initially bare bixbyite In2O3(111), after replacing 3.4 O per nm² by S, reaction O(surface) + H2S(g) → S(surface) + H2O(g), 1.78 nm² cell by r2SCAN+rVV10 (remark: not checked against measurements) => ΔE$_r$ averaged over coverage from 0 to this value -1.19 eV, average ΔE of reaction over the coverage range from 1.7 per nm² to the present coverage -1.08 eV
4H-SiC(0001), with one H on each top Si atom, after adsorbing 6.1 H per nm², reaction 1/2 H2(g) → H(surface), 0.98 nm² cell by rev-vdW-DF2//r2SCAN+rVV10 (remark: r2SCAN+rVV10 missed its lab check on metals; a rebuilt layer, which a real surface needn't reach; on the hexagonally stacked one of this polytype's two terraces) => ΔE$_r$ averaged over coverage from 0 to this value 0.21 eV, average ΔE of reaction over the coverage range from 4.1 per nm² to the present coverage -0.25 eV
monolayer MoS2, after adsorbing 5.7 F per nm², reaction F(g) → F(surface), 1.40 nm² cell by RPBE//r2SCAN+rVV10 (remark: not checked against measurements; a rebuilt layer, which a real surface needn't reach; its electronic state is in doubt) => ΔE$_r$ averaged over coverage from 0 to this value -2.64 eV
F/InP(110) with 4.1 F atoms nm⁻² adsorbed on the originally clean surface, reaction F(g) → F(surface), 1.47 nm² cell by RPBE//r2SCAN+rVV10 (remark: r2SCAN+rVV10 missed its lab check on metals; a rebuilt layer, which a real surface needn't reach) => ΔE$_r$ averaged over coverage from 0 to this value -4.01 eV
Si(100)-p(2×2) + 8.5 Cl/nm², adsorbed on the bare buckled-dimer surface, reaction Cl(g) → Cl(surface), 1.18 nm² cell by RPBE//r2SCAN+rVV10 (remark: r2SCAN+rVV10 missed its lab check on metals; a rebuilt layer, which a real surface needn't reach) => ΔE$_r$ averaged over coverage from 0 to this value -3.28 eV
Cl/AlN(10$\bar{1}$0) with 8.6 Cl atoms nm⁻² adsorbed on the originally clean surface, reaction 1/2 Cl2(g) → Cl(surface), 0.93 nm² cell by HSE06//r2SCAN+rVV10 (remark: not checked against measurements; a rebuilt layer, which a real surface needn't reach) => ΔE$_r$ averaged over coverage from 0 to this value -1.40 eV, average ΔE of reaction over the coverage range from 6.5 per nm² to the present coverage 0.75 eV
rearranged form of bare monoclinic HfO2(001), after replacing 5.7 O per nm² by S, reaction O(surface) + 1/2 S2(g) → S(surface) + 1/2 O2(g), 1.05 nm² cell by HSE06//r2SCAN+rVV10 (remark: not checked against measurements; a rebuilt layer, which a real surface needn't reach) => ΔE$_r$ averaged over coverage from 0 to this value 1.63 eV
N-covered Al(110) at a coverage of 6.7 N atoms/nm², starting from the clean surface, reaction 1/2 N2(g) → N(surface), 0.90 nm² cell by rev-vdW-DF2//r2SCAN+rVV10 (remark: r2SCAN+rVV10 missed its lab check; a rebuilt layer, which a real surface needn't reach) => ΔE$_r$ averaged over coverage from 0 to this value -1.79 eV, average ΔE of reaction over the coverage range from 4.4 per nm² to the present coverage -2.12 eV
H-covered Cu(111) at a coverage of 13.7 H atoms/nm², starting from the clean surface, reaction H(g) → H(surface), 0.66 nm² cell by RPBE//r2SCAN+rVV10 (remark: r2SCAN+rVV10 missed its lab check) => ΔE$_r$ averaged over coverage from 0 to this value -2.32 eV
F-covered Ir(111) at a coverage of 11.8 F atoms/nm², starting from the clean surface, reaction HF(g) → F(surface) + 1/2 H2(g), 0.76 nm² cell by r2SCAN+rVV10 (remark: this method missed its lab check) => ΔE$_r$ averaged over coverage from 0 to this value 0.20 eV
Cl-adsorbed β-Si$_3$N$_4$(10$\bar{1}$0) (9.1 atoms/nm² added to the pristine surface), reaction 1/2 Cl2(g) → Cl(surface), 1.32 nm² cell by r2SCAN+rVV10 (remark: not checked against measurements; a rebuilt layer, which a real surface needn't reach) => ΔE$_r$ averaged over coverage from 0 to this value -1.72 eV, average ΔE of reaction over the coverage range from 6.0 per nm² to the present coverage -0.64 eV
H/RuAl(110) with 8.0 H atoms nm⁻² adsorbed on the originally clean surface, reaction H(g) → H(surface), 1.00 nm² cell by r2SCAN+rVV10 (remark: this method missed its lab check; r2SCAN+rVV10's magnetism here may be an artefact) => ΔE$_r$ averaged over coverage from 0 to this value -3.18 eV
rearranged form of bare C54-TiSi2(001), after adsorbing 15.3 Cl per nm², reaction Cl(g) → Cl(surface), 1.57 nm² cell by RPBE//r2SCAN+rVV10 (remark: not checked against measurements; a rebuilt layer, which a real surface needn't reach) => ΔE$_r$ averaged over coverage from 0 to this value -2.90 eV
initially bare m-ZrO$_2$($\bar{1}$11) at an oxygen replacement density of 0.8 nm⁻², with 2 Cl taking the place of each O, reaction O(surface) + 2 HCl(g) → 2 Cl(surface) + H2O(g), 1.33 nm² cell by rev-vdW-DF2//r2SCAN+rVV10 (remark: not checked against measurements) => ΔE$_r$ averaged over coverage from 0 to this value -2.13 eV
initially bare Mo(110), after adsorbing 7.2 S per nm², reaction H2S(g) → S(surface) + H2(g), 0.84 nm² cell by rev-vdW-DF2//r2SCAN+rVV10 (remark: r2SCAN+rVV10 missed its lab check) => ΔE$_r$ averaged over coverage from 0 to this value -2.86 eV
Br-covered Ag(100) at a coverage of 12.0 Br atoms/nm², starting from the clean surface, reaction 1/2 Br2(g) → Br(surface), 1.33 nm² cell by r2SCAN+rVV10 (remark: this method missed its lab check; a rebuilt layer, which a real surface needn't reach) => ΔE$_r$ averaged over coverage from 0 to this value -1.50 eV, average ΔE of reaction over the coverage range from 9.0 per nm² to the present coverage -1.24 eV
OH-terminated a-SiO$_2$ (rearranged) after substitution of F for 2.8 OH per nm², reaction OH(surface) + HF(g) → F(surface) + H2O(g), 1.45 nm² cell by HSE06//r2SCAN+rVV10 (remark: not checked against measurements; one patch of a glass that a learned potential made) => ΔE$_r$ averaged over coverage from 0 to this value -0.37 eV, average ΔE of reaction over the coverage range from 1.4 per nm² to the present coverage -0.36 eV
OH-terminated a-Al$_2$O$_3$ (rearranged) after substitution of F for 5.4 OH per nm², reaction OH(surface) + HF(g) → F(surface) + H2O(g), 1.11 nm² cell by RPBE//r2SCAN+rVV10 (remark: not checked against measurements; a rebuilt layer, which a real surface needn't reach; one patch of a glass that a learned potential made) => ΔE$_r$ averaged over coverage from 0 to this value -0.40 eV, average ΔE of reaction over the coverage range from 3.6 per nm² to the present coverage -0.31 eV
O/TiN(100) with 16.8 O atoms nm⁻² adsorbed on the originally clean surface, reaction 1/2 O2(g) → O(surface), 0.71 nm² cell by r2SCAN+rVV10 (remark: not checked against measurements; a rebuilt layer, which a real surface needn't reach; the slab may be too thin) => ΔE$_r$ averaged over coverage from 0 to this value -3.28 eV, average ΔE of reaction over the coverage range from 11.2 per nm² to the present coverage -3.17 eV
Ge(100)-p(2×2) + 1.6 O/nm², adsorbed on the bare buckled-dimer surface, reaction 1/2 O2(g) → O(surface), 1.28 nm² cell by r2SCAN+rVV10 (remark: this method missed its lab check on metals; a rebuilt layer, which a real surface needn't reach) => ΔE$_r$ averaged over coverage from 0 to this value -2.58 eV, average ΔE of reaction over the coverage range from 0.8 per nm² to the present coverage -2.67 eV
initially bare rutile TiO2(110), after adsorbing 7.8 HF per nm², reaction HF(g) → HF(surface, split or whole), 1.15 nm² cell by RPBE//r2SCAN+rVV10 (remark: not checked against measurements; a rebuilt layer, which a real surface needn't reach; sensitive to the slab's thickness) => ΔE$_r$ averaged over coverage from 0 to this value -0.63 eV, average ΔE of reaction over the coverage range from 5.2 per nm² to the present coverage -0.22 eV
otherwise bare NiSi(010) slab (Pnma, with b the smallest lattice parameter) carrying 3.5 Br adatoms per nm², reaction 1/2 Br2(g) → Br(surface), 1.13 nm² cell by r2SCAN+rVV10 (remark: not checked against measurements; a rebuilt layer, which a real surface needn't reach; the starting surface has a lower form) => ΔE$_r$ averaged over coverage from 0 to this value -2.10 eV, average ΔE of reaction over the coverage range from 0.9 per nm² to the present coverage -2.05 eV
GaN(0001) with 75% of the surface Ga atoms terminated by OH and 25% by H$_2$O, after replacement of 2.9 OH/nm² with Br, reaction OH(surface) + HBr(g) → Br(surface) + H2O(g), 1.05 nm² cell by r2SCAN+rVV10 (remark: not checked against measurements; a rebuilt layer, which a real surface needn't reach; the polar slab has an unscreened field; the starting surface has a lower form) => ΔE$_r$ averaged over coverage from 0 to this value -0.63 eV, average ΔE of reaction over the coverage range from 1.0 per nm² to the present coverage -0.56 eV
initially bare wurtzite ZnO(10-10), after replacing 4.5 O per nm² by 2 Br each, reaction O(surface) + 2 HBr(g) → 2 Br(surface) + H2O(g), 1.34 nm² cell by r2SCAN+rVV10 (remark: not checked against measurements; a rebuilt layer, which a real surface needn't reach) => ΔE$_r$ averaged over coverage from 0 to this value -2.54 eV, average ΔE of reaction over the coverage range from 3.0 per nm² to the present coverage -2.04 eV